| compound | space group | observed | theory | result |
|---|---|---|---|---|
| ErPtGa5 | P4/mmm, tetragonal | - | OFR2 | mass density 9.46 g/cm^3; density of states at the Fermi level 0.35 per eV per atom |
| Bi4TaO4(AsO4)3 | P-4, tetragonal | - | r²SCAN+rVV10 | mass density 8.12 g/cm^3; decomposition energy ΔEd (compound minus competing phases) 17 meV/atom; atomisation energy per atom 4.74 eV/atom |
| La3Rh9SiB5 | P-6m2 | - | DFT-r2SCAN | mass density 9.28 g/cm^3; decomposition energy ΔEd (compound minus competing phases) 31 meV/atom; atomisation energy per atom 6.13 eV/atom; density of states at the Fermi level 0.39 per eV per atom |
| potassium graphite (KC8) | - | - | DFT-r2SCAN | mass density 1.99 g/cm^3; decomposition energy ΔEd (compound minus competing phases) -19 meV/atom; atomisation energy per atom 6.91 eV/atom; density of states at the Fermi level 0.21 per eV per atom |
| LiGe2Br5 | Cm, monoclinic | - | r²SCAN+rVV10 | mass density 3.95 g/cm^3; decomposition energy ΔEd (compound minus competing phases) 38 meV/atom; atomisation energy per atom 2.95 eV/atom |
| cubic pyrochlore Bi2Ti2O7 | - | - | DFT-r2SCAN | mass density 7.56 g/cm^3; decomposition energy ΔEd (compound minus competing phases) 56 meV/atom; atomisation energy per atom 5.45 eV/atom |
| Li3Rh | Fm-3m, cubic | - | DFT-r2SCAN | mass density 3.85 g/cm^3; decomposition energy ΔEd (compound minus competing phases) 112 meV/atom; atomisation energy per atom 2.55 eV/atom; density of states at the Fermi level 0.219 per eV per atom |
| Hg2AuAlTe4 | I-42m, tetragonal | - | r²SCAN+rVV10 | mass density 7.34 g/cm^3; atomisation energy per atom 2.59 eV/atom |
| WO3 | Fd-3m | WO3 (P21/c): density 7.16 g/cm³, cohesive energy 2439.8 kJ/mol (enthalpy of atomisation at 298.15 K) | DFT-r2SCAN | mass density 5.73 g/cm^3; decomposition energy ΔEd (compound minus competing phases) 50 meV/atom; atomisation energy per atom 6.39 eV/atom |
| Al2Si5C5N2 | R3m, rhombohedral | - | r²SCAN+rVV10 | mass density 3.24 g/cm^3; decomposition energy ΔEd (compound minus competing phases) 33 meV/atom; atomisation energy per atom 6.37 eV/atom |
| Ba3SrSc2Ta2O12 | Pn-3m, cubic | - | DFT-r2SCAN | mass density 6.88 g/cm^3; decomposition energy ΔEd (compound minus competing phases) 7 meV/atom; atomisation energy per atom 6.79 eV/atom |
| CoZnIn2 | P4_2/mnm, tetragonal | - | DFT-r2SCAN | mass density 7.89 g/cm^3; decomposition energy ΔEd (compound minus competing phases) 8 meV/atom; atomisation energy per atom 2.79 eV/atom |
| Ca2(O2)Cl2 | C2/m, monoclinic | - | r²SCAN+rVV10 | mass density 2.64 g/cm^3; decomposition energy ΔEd (compound minus competing phases) 41 meV/atom; atomisation energy per atom 4.62 eV/atom |
| sillenite-type Bi12AlO20 | - | - | DFT-r2SCAN | mass density 9.19 g/cm^3; decomposition energy ΔEd (compound minus competing phases) 31 meV/atom; atomisation energy per atom 4.06 eV/atom; density of states at the Fermi level 0.38 per eV per atom |
| Pt2VO6 | C2/m, monoclinic | - | r²SCAN+U | mass density 9.01 g/cm^3; decomposition energy ΔEd (compound minus competing phases) 45 meV/atom |
| LaMnB4 | Cmmm, orthorhombic | - | DFT-r2SCAN | mass density 5.94 g/cm^3; decomposition energy ΔEd (compound minus competing phases) 94 meV/atom; atomisation energy per atom 5.77 eV/atom; density of states at the Fermi level 0.18 per eV per atom |
| Po3Se4 | P2/c | - | r²SCAN+rVV10 | mass density 7.34 g/cm^3; decomposition energy ΔEd (compound minus competing phases) 76 meV/atom; atomisation energy per atom 2.58 eV/atom; density of states at the Fermi level 0.37 per eV per atom |
| Ge3Se2S | Pnma, orthorhombic | - | r²SCAN+rVV10 | mass density 4.94 g/cm^3; decomposition energy ΔEd (compound minus competing phases) 29 meV/atom; atomisation energy per atom 3.68 eV/atom |
| NbCuGaAl | Pmmm, orthorhombic | - | DFT-r2SCAN | mass density 7.16 g/cm^3; decomposition energy ΔEd (compound minus competing phases) 29 meV/atom; atomisation energy per atom 4.55 eV/atom; density of states at the Fermi level 0.22 per eV per atom |
| CsAuSi | P6_3/mmc, hexagonal | - | DFT-r2SCAN | mass density 5.11 g/cm^3; decomposition energy ΔEd (compound minus competing phases) 86 meV/atom; atomisation energy per atom 3.18 eV/atom; density of states at the Fermi level 0.28 per eV per atom |
| SrPdH6 | F-43m | - | r²SCAN+rVV10 | mass density 3.24 g/cm^3; decomposition energy ΔEd (compound minus competing phases) 99 meV/atom; atomisation energy per atom 2.83 eV/atom |
| Li3SrNiBi5 | C2/m | - | r²SCAN+rVV10 | mass density 8.02 g/cm^3; decomposition energy ΔEd (compound minus competing phases) 53 meV/atom; atomisation energy per atom 2.86 eV/atom; density of states at the Fermi level 0.46 per eV per atom |
| Y4As3Se | Pm-3m, cubic | - | DFT-r2SCAN | mass density 5.60 g/cm^3; decomposition energy ΔEd (compound minus competing phases) 7 meV/atom; atomisation energy per atom 5.38 eV/atom; density of states at the Fermi level 0.21 per eV per atom |
| Au10Ga2Al33N35 | P3m1, trigonal | - | DFT-r2SCAN | mass density 6.33 g/cm^3; decomposition energy ΔEd (compound minus competing phases) 58 meV/atom; atomisation energy per atom 5.40 eV/atom; density of states at the Fermi level 0.05 per eV per atom |
| BaCu3AuTe2 | P2_1/m, monoclinic | - | DFT-r2SCAN | mass density 8.19 g/cm^3; decomposition energy ΔEd (compound minus competing phases) 94 meV/atom; atomisation energy per atom 3.66 eV/atom; density of states at the Fermi level 0.08 per eV per atom |
| Zn3NiO4 | Cm | - | r²SCAN+U | mass density 5.61 g/cm^3; decomposition energy ΔEd (compound minus competing phases) 98 meV/atom |
| 2H-SiC | - | density 3.2 g/cm³ (2H wurtzite, single crystal, X-ray density, X-ray diffraction); SiC (phase not stated): cohesive energy 283 kcal/mol (heat of vaporization) | DFT-r2SCAN | mass density 3.22 g/cm^3; decomposition energy ΔEd (compound minus competing phases) -295 meV/atom; atomisation energy per atom 6.44 eV/atom |
| Ba8CuZnGa2N8 | P-1, triclinic | - | optB86b-vdW | mass density 5.59 g/cm^3; density of states at the Fermi level 0.225 per eV per atom |
| Rb6MnInO6 | P2/m, monoclinic | - | r²SCAN+U | mass density 4.18 g/cm^3; decomposition energy ΔEd (compound minus competing phases) 64 meV/atom |
| Lu5Co3 | P4/ncc, tetragonal | - | DFT-r2SCAN | mass density 10.64 g/cm^3; decomposition energy ΔEd (compound minus competing phases) 77 meV/atom; atomisation energy per atom 4.56 eV/atom; density of states at the Fermi level 0.73 per eV per atom |
| rhombohedral GeSe | - | GeSe (Pnma): density 5.6 g/cm³, cohesive energy 642 kJ/mol (heats of formation) | r²SCAN+rVV10 | mass density 5.49 g/cm^3; atomisation energy per atom 3.57 eV/atom |
| La4MgAl2SiO12 | R-3, rhombohedral | - | DFT-r2SCAN | mass density 6.44 g/cm^3; decomposition energy ΔEd (compound minus competing phases) 65 meV/atom; atomisation energy per atom 6.65 eV/atom |